At the ωB97M-V/SMD//B3LYP-D4 level, the first transition state in the aqueous cleavage of the Si-C bond of SiF3-CH2SiH3 (a cluster model of SiC or SiCO) by HF with H3O⁺ (3 further explicit waters, etchant at 1 mol/L, its parts already together, associative path; at this point: Si-F forms and H transfer) shows a Si-C Wiberg bond order (bond to the leaving group) of 0.81, an IAO-derived charge of the silicon center of 1.98 e, a net atomic charge of the leaving C from IAO population analysis of -1.14 e and a Wiberg bond order (WBO) of the forming silicon–fluorine bond of 0.19.
At the ωB97M-V/SMD//B3LYP-D4 level, the first transition state in the aqueous cleavage of the Si-C bond of Si(CH3)(OH)2-CH3 (a cluster model of a low-k organosilicate) by HF2⁻ (3 further explicit waters, etchant at 1 mol/L, associative path; at this point: Si-F forms) shows a Si-C Wiberg bond order (bond to the leaving group) of 0.81, an IAO-derived charge of the silicon center of 1.70 e, a net atomic charge of the leaving C from IAO population analysis of -0.91 e and a Wiberg bond order (WBO) of the forming silicon–fluorine bond of 0.20.